At the r2SCAN+rVV10 level, a Si atom (in CH3Cl2Si; bonded to C and 2 Cl, and to Ti of the surface) of reacted SiMeCl3 (split into CH3Cl2Si (on Ti) and Cl (on Ti)) on TiN(100) (clean surface) (surface coverage 0.86 nm⁻²) (remark: other products may be lower) shows a r(Si-C) of 1.87 Å, a minimum Si–Cl bond length of 2.21 Å, a maximum Si–Cl bond length of 2.23 Å, a r(Si_ads–Ti_surf) of 2.63 Å and a vertical position with respect to the top non-H surface atom prior to adsorption of 2.5 Å.